Computed values

crystal	space group	case	method	remark	result
MoSSe	-	free-standing 2D crystal	hybrid DFT (HSE06)	-	calculated VBM–CBM gap 2.30 eV
Co<sub>5</sub>AgNi<sub>4</sub>	P3m1, no. 156	-	DFT-PBEsol	-	atomic volume 11.1 Å^3/atom
MnSnO3	R3c	-	rigid-ion Morse (force field)	not the ground state	G<sub>H</sub> 90.33 GPa; Young's modulus E in the Hill approximation 229.5 GPa; c<sub>11</sub> 285.6 GPa; c<sub>12</sub> 104.6 GPa; c<sub>13</sub> 114.8 GPa; c<sub>33</sub> 258.6 GPa
W<sub>3</sub>MoS<sub>2</sub>Te<sub>6</sub>	Pm, no. 6	pressurized to 1 GPa	PBE+D3(BJ)	-	DOS within ~0.4 eV of E<sub>F</sub> 0.314 states/eV per atom
Mg<sub>3</sub>Cd<sub>3</sub>Cu<sub>2</sub>O<sub>8</sub>	Pmm2, no. 25	-	SevenNet-l3i5 (machine-learned potential)	-	atomic volume 11.3 Å^3/atom
BaPbZr<sub>2</sub>O<sub>6</sub>	P4/mmm, no. 123	under uniaxial strain of -4.5% in the [110] direction, other dimensions fixed	revPBE	-	calculated VBM–CBM gap 3.10 eV
In<sub>6</sub>P<sub>5</sub>As	C222, no. 21	-	PET-MAD-S 1.6 (machine-learned potential)	-	formation enthalpy -0.37 eV per atom
W<sub>2</sub>Mo<sub>2</sub>SeTe<sub>7</sub>	P3m1, no. 156	-3% biaxial strain parallel to (0001), zero out-of-plane strain	HSE06@PBE	-	calculated direct band gap 1.296 eV
CuInGaO<sub>4</sub>	R3m, no. 160	-	DFT-PBE	-	magnetic moment 0.14 μ_B/atom
PbSi<sub>3</sub>C<sub>2</sub>Ge<sub>2</sub>	P3m1, no. 156	-	rev-vdW-DF2	-	formation enthalpy 0.26 eV per atom
HgZnSeTe	R3m, no. 160	[0001] axis strained uniaxially by -1%	MACE-MPA-0 (machine-learned potential)	-	lowest optical phonon frequency at Γ (imaginary shown as negative) 27.22 1/cm
VO2	Imma	no spin	DFT (LDA)	doubtful: it includes the strain energy of another functional's geometry	energy relative to the solution obtained from ferromagnetic initial spins 57.73 meV per V atom
TiAsCl	P3m1, no. 156	+3% biaxial strain parallel to (0001), zero out-of-plane strain	hybrid DFT (HSE06)	-	calculated VBM–CBM gap 1.61 eV
Ga4N3As	P3m1	-	PET-OMat-S (machine-learned potential)	-	formation enthalpy -0.23 eV per atom
Ag3AsSe4	I-42m	-	PET-OMat-S (machine-learned potential)	-	atomic volume 26.9 Å^3/atom
PdSe<sub>2</sub>	P6<sub>3</sub>/mmc, no. 194	pressurized to 3 GPa	revPBE	-	DOS within ~0.2 eV of E<sub>F</sub> 0.562 states/eV per atom